compound & symmetry & case & theory & remark & result \\
\hline
polar orthorhombic (Pca21) HfO2 with uncompensated vacancies on 3.12% of the O sites & - & (001) film at 0% biaxial strain, Hf32O62 cell, uniform polarization reversal with oxygen crossing the cation planes, through Pbcm & r²SCAN & not checked against measurements & switching barrier E$_b$ 164.8 meV per formula unit; energy difference between the reversed and initial states at fixed dopant positions 0.0 meV per formula unit; spontaneous polarization P$_s$ (half the switched charge along c) 68.3 μC/cm2 \\
pristine Ru(0001) & - & reaction RuCp2 → C10H9Ru* + H* (by C-H scission; RuCp2 = bis(cyclopentadienyl)ruthenium) at a full inhibitor layer of 3-hexyne (bound by hexyne → C6H9* + ½ H2; 3.2 per nm²), less one molecule per cell,, 1.57 nm² cell, gas at 10 Pa & transition-state theory on optB88-vdW//r2SCAN+rVV10 & not checked against measurements; an unconfirmed saddle; assumes that the H is carried off; with estimated vibrations & log10 of the net turnover frequency in s⁻¹ at 150 °C, neglecting competing reactions -8.4; log10 of the net turnover frequency in s⁻¹ at 250 °C, neglecting competing reactions -6.8; log10 of the net turnover frequency in s⁻¹ at 350 °C, neglecting competing reactions -5.8 \\
amorphous InGaZnO$_4$ generated with a cooling rate of 270 K/ps & - & O atom (bonded to 2 Ga and 1 Zn; 3.99 Å from the defect) at interstitial H (charge +1; as a hydroxyl; nearest metals Ga at 2.3 Å, Ga at 2.5 Å, In at 3.2 Å, Ga at 3.4 Å and In at 3.5 Å) & r²SCAN & such values missed their lab check; a learned potential made the glass; includes a lasting rearrangement of the glass & ¹⁷O NMR quadrupolar coupling parameter C_Q 6.09 MHz; asymmetry η$_Q$ of the quadrupole coupling tensor 0.64 \\
the gas-phase dissociative ionization e⁻ + GaMe2I → GaMe2⁺ + I + 2 e⁻ & - & - & CCSD(T)//ωB97X-D3(BJ) & not checked against measurements & thermodynamic threshold energy at 0 K 9.37 eV \\
bond scission of adsorbed OBO that gives BO* and O* on molybdenum (110) & - & - & harmonic transition-state theory on r2SCAN+rVV10//rev-vdW-DF2 & the same calculation in rev-vdW-DF2 missed its lab check on barriers & lg(k$_{fwd}$/s⁻¹) at 200 °C 7.2; lg(k$_{fwd}$/s⁻¹) at 300 °C 8.2; lg(k$_{fwd}$/s⁻¹) at 400 °C 8.9; log10 of the backward rate constant in site⁻¹ s⁻¹ at 300 °C and unit coverages 2.6 \\
amorphous phase of TiO$_2$ & - & reaction Ti-O + H2 → Ti-H + H-O of one molecule with one Ti-O bond, at one 1.82 Å bond picked for a low product, with the attacked Ti bonded to 5 O, and the leaving O to 2 Ti at an angle of 146° to the bond & PBE0-D3(BJ) on r2SCAN+rVV10 geometries & the same calculation in r2SCAN+rVV10 missed its lab check on reaction energies; a learned potential made the glass; other bonds change too; the search is unsure in glasses with a metal; reducing the cations instead may be far more favourable; the attacked bond doesn't fully break & reaction energy relative to the gas-phase molecule and the pristine glass (negative = exothermic) 0.41 eV \\
aqueous [WO(O2)3]²⁻ & - & roughly pentagonal bipyramidal, singlet, ligand bound by 6 O; ligand, in any protonation state: peroxide & B3LYP-D4/C-PCM with 12 explicit outer waters & - & mean tungsten–ligand oxygen bond length 2.000 Å; average W–O(oxo) bond length 1.737 Å; number of H-bonds donated to outer-shell waters 0.00; n$_{HB}$ accepted from outer-shell waters 9 \\
surface reaction CH$_3$C_ads → CH$_3$_ads + C$_{ads}$ over Co(0001) & - & - & rev-vdW-DF2 & - & length of the breaking C-C bond at the TS 2.09 Å; abs(ν$_{imag}$) at the TS, rigid slab 346 cm-1; transition-state net Bader charge of the adsorbate -0.63 e; zero-point energy correction to the forward activation energy -0.07 eV \\
W & #229 & B trapped at a vacancy, B next to 5 W, including the vacancy's formation, B taken from B2H6 with release of H2 & r²SCAN & not checked against measurements & heat of solution without zero-point correction 3.03 eV; heat of solution with zero-point correction 2.65 eV \\
gas-phase electron-impact dissociative ionization CBr$_2$ + e⁻ → Br⁺ + CBr + 2e⁻ & - & - & ωB97M-V//ωB97X-D3(BJ) & - & thermodynamic threshold energy at 0 K 14.34 eV \\
unsupported (11-20) nanosheet of 10 cation layers taken from the wurtzite polymorph of AlN (P6_3mc) & - & with 1 NH3 taken up on each face per 27 Å² cell & r2SCAN+rVV10 & not checked against measurements & cation layer 1 effective coordination number (layers numbered from the surface, mean of top and bottom) 3.5; cation layer 2 effective coordination number (layers numbered from the surface, mean of top and bottom) 4.0; cation layer 3 effective coordination number (layers numbered from the surface, mean of top and bottom) 4.0; cation layer 4 effective coordination number (layers numbered from the surface, mean of top and bottom) 4.0; cation layer 5 effective coordination number (layers numbered from the surface, mean of top and bottom) 4.0 \\
gaseous SiF2(SH)⁺ & - & singlet, cation of: difluoro(sulfanyl)silicon & ωB97X-D3(BJ) & - & Si Hirshfeld charge 0.85 e; Hirshfeld charge on each F atom -0.08 e; net charge on the sulfhydryl group from Hirshfeld population analysis 0.32 e \\
fcc Ir(111)/CsCl-type IrAl(110) interface & - & listed from the bottom up, matched at 15:8 surface cells, strained by up to 1.9%, close-packed rows parallel & PBEsol with spin–orbit coupling + Landauer transport & the same calculation in r2SCAN missed its lab check on sharp joins of pure metals; an idealized interface & specific resistance 4.65 fΩ m²; mean electron reflectance for upward incidence from the lower Ir 91.4 %; R̄ (incident from the upper IrAl) 51.2 %; area-normalized Landauer conductance 0.1532 ×10¹⁵ S/m² \\
diamond cubic Si & - & Hf$_\text{i}$ defect, charge 0, spin 1, about C3v symmetry, nucleus: Si with 4 Si at 2.33 to 2.48 Å and 1 Hf at 2.82 Å, 2.82 Å from the atom with the most spin, mean of 3 alike & DD-PBE0 on HSE06 geometries & the ground state is unsure; sensitive to the k-mesh; the isotropic part lacks core polarization & ²⁹Si isotropic hyperfine coupling constant 2.17 MHz; axial spin-dipolar term b of the ²⁹Si A-tensor (A∥ = a$_{iso}$ + 2b) -1.91 MHz \\
amorphous SiO2 with 4.1 OH per nm² & - & tetrakis(tert-butoxo)hafnium adsorbed on a full inhibitor layer of trimethoxy(propyl)silane (bound by Si(nPr)(OMe)3 + H* → SiC5H13O2* + CH4O; 2.8 per nm²), less one molecule per cell,, 1.45 nm² cell & optB88-vdW//r2SCAN+rVV10 & not checked against measurements; crowded by its periodic images; one patch of a glass that a learned potential made; the slab has a lower form & adsorption energy for molecular (undissociated) adsorption, negative if favorable -1.41 eV \\
decomposition SiHN(CH$_3$)$_2$* → SiN(CH$_3$)$_2$* + H* over MnP-structured RhSi (011), Si termination, axes b < a < c & - & - & RPBE//rev-vdW-DF2 & not checked against measurements & ΔE$_{rxn}$ (species adsorbed separately) 0.40 eV \\
acid dissociation [In(C$_4$H$_5$O$_6$)(H$_2$O)$_5$]²⁺ ⇌ [In(C$_4$H$_4$O$_6$)(H$_2$O)$_4$]⁺ + H$_2$O + H⁺ in water & - & ligand, in any protonation state: L-tartrate & ωB97M-V/SMD//B3LYP-D4 with no outer waters and a literature proton hydration energy & this method missed its lab check; the method's mean absolute error on like measurements is 4.1 log units & acid ionization constant (pK_a) at 25 °C -2.6; standard free energy of reaction (ΔG°_r, 25 °C) -14.7 kJ/mol \\
gaseous GeClBr3 & - & name: tribromochlorogermane & PBE0-D3(BJ)//ωB97X-D3(BJ) & - & vertical ionization energy 10.50 eV \\
gas-phase reaction Ru(C2H5)Cp(CO) + SiF(OH)(OSiH3)2 → RuH(OSiF(OSiH3)2)(C2H5)Cp(CO) & - & second reactant: a molecular model of a silanol beside a fluoride; surface modeled: silica & PBE0-D3(BJ)//ωB97X-D3(BJ) & not checked against measurements & enthalpic barrier at 298 K from infinitely separated reactants along the singlet reaction path 61.9 kJ/mol \\
the aqueous cleavage of the Si-N bond of Si(NH2)3-NHSi(NH2)3 (a cluster model of silicon nitride) by water & - & 3 further explicit waters, in pure water, associative path & B3LYP-D4/C-PCM & this method missed its lab check; ωB97M-V's Si-N barriers are far below those from measured etch rates & ΔG at 25 °C from the lower to the upper of the two points defining the ωB97M-V barrier 69.1 kJ/mol \\
clean NiSi(010) (Pnma setting, b the shortest axis) & - & C atom (in C2H5S; bonded to 2 H, C and S) of reacted EtSH (split into C2H5S (on Si) and H (on Si)), coverage 0.89 per nm² & PBEsol ΔSCF on r2SCAN+rVV10 geometries & not checked against measurements; the thin slab distorts; the surface is metastable, as it has a lower form; other products may be lower & core-level C 1s binding-energy shift (relative to C bonded to 2 H, C and S in gaseous EtSH, after adding the adsorbate-free surface's work function) -1.88 eV \\
reaction Co(SiCl$_3$)(CO)$_3$(g) + e⁻ → Co(CO)$_3$⁺(g) + SiCl$_3$⁻(g) + e⁻ & - & - & r2SCAN-D4//ωB97X-D3(BJ) & not checked against measurements & thermodynamic threshold energy at 0 K 7.54 eV \\
amorphous Ga-Zn oxide (Ga:Zn = 2:1) & - & O atom (bonded to 3 Ga; 2.10 Å from the defect) at an O vacancy holding two H (charge +2; as one H on metal and a hydroxyl; the missing O was bonded to 3 Ga; nearest metals Ga at 1.6 Å, Ga at 2.0 Å, Ga at 2.7 Å, Ga at 3.4 Å and Ga at 3.4 Å) & r²SCAN & not checked against measurements; a learned potential made the glass; includes a lasting rearrangement of the glass; without the cell's charged background, about 0.2 eV higher per unit of positive charge; with the core hole its sign may differ & O 1s XPS binding energy shift (initial-state approximation) referenced to the mean of all O sites in the defect-free film 0.46 eV; O 1s binding energy shift without final-state effects, relative to the same atom in the absence of the defect -0.27 eV \\
GaN in the flat-layer P6_3/mmc-type hexagonal structure (planarity imposed), 8.33% of cation sites occupied by Yb & - & stress-free, one quasi-random Ga44Yb4N48 cell & r²SCAN & not checked against measurements & ΔE relative to wurtzite 422.3 meV per formula unit \\